DFT results

When Ca<sub>2</sub>PtSe (space group P4/mmm, no. 123) is calculated with WC+SOC, the electron band mass is 0.11 mₑ.